First-principles data

* Zr2CuAg (space group P4mm): r2SCAN unscreened plasma energy of free electrons 4.60 eV, least unscreened plasma energy over polarisations 4.26 eV, lowest plasmon 13.84 eV, sunlight absorbed by an opaque piece 43 %, daylight through a 10 nm film 16 %, width of hyperbolic range 0.00 eV
* La3Nb2N5Se2 (space group I4/mmm): r2SCAN energy above hull 0.0 meV/atom, cohesive energy 6.19 eV/atom, density 6.76 g/cm³
* Sr4Pt2Bi5 (space group P2/m): r2SCAN+rVV10 resistivity times mean free path along worst axis 40.8 ×10⁻¹⁶ Ω m²
* Dy2MgGe2 (space group P4/mbm): r2SCAN mean interband ε2 from 800 to 2500 nm 17
* Mg2TaVO6 (space group R3): r2SCAN+U elastic constant (C11) 327 GPa, elastic constant (C12) 137 GPa, elastic constant (C13) 117 GPa, elastic constant (C33) 307 GPa, elastic constant (C44) 71.2 GPa, elastic constant (C14) 9.3 GPa
* VCrNi14 (space group P4/mmm): r2SCAN theoretical band gap 0.00 eV
* MgAg2Au2 (space group C2/m): r2SCAN elastic constant (C11) 156 GPa, elastic constant (C12) 100 GPa, elastic constant (C13) 81.6 GPa, elastic constant (C22) 137 GPa, elastic constant (C23) 95.4 GPa, elastic constant (C33) 146 GPa
* Nb2MnCo3 (space group R-3m): r2SCAN mean Bader basin volume (Nb) 14.5 Å³, mean Bader basin volume (Mn) 11.7 Å³, mean Bader basin volume (Co) 12.8 Å³
* C8H6CdClN3O3S (space group P2_1): r2SCAN+rVV10 field gradient Vzz (Cd) 7.75 ×10²¹ V/m², field gradient's asymmetry (Cd) 0.60, field gradient Vzz (S) 1.45 ×10²¹ V/m², field gradient's asymmetry (S) 0.51, quadrupole coupling size (S) 2.44 MHz, highest NQR line (S) 1.27 MHz
* FeNi2Ir (space group Pmmn): r2SCAN reflectance (450 nm) 67 %, reflectance (550 nm) 66 %, reflectance (633 nm) 63 %, reflectance (650 nm) 63 %
* silver indium selenide (space group R-3m): r2SCAN field gradient Vzz (Ag) 0.27 ×10²¹ V/m², field gradient's asymmetry (Ag) 0.00, field gradient Vzz (In) 0.15 ×10²¹ V/m², field gradient's asymmetry (In) 0.00, quadrupole coupling size (In) 2.75 MHz, highest NQR line (In) 0.458 MHz
* CuCoF4 (space group I4/mcm): r2SCAN+U theoretical least direct gap 1.85 eV
* La2PtAg (space group P2_1/m): r2SCAN electrons per atom (filled shells, La 5d) 2.2, band centre from the Fermi level (filled shells, La 5d) -2.11 eV, electrons per atom (filled shells, La 4f) 0.2, band centre from the Fermi level (filled shells, La 4f) -2.16 eV, electrons per atom (filled shells, Pt 5d) 8.9, band centre from the Fermi level (filled shells, Pt 5d) -3.39 eV
* Y6Zn2Sb (space group Immm): r2SCAN volume 27.6 Å³/atom
* Na2PaUS6 (space group P2_1/c): r2SCAN sizes of spin moments (with spin-orbit coupling, U) 1.08 μB
* ZrCoPt2 (space group P4/mmm): r2SCAN resistivity times mean free path along worst axis 60.0 ×10⁻¹⁶ Ω m²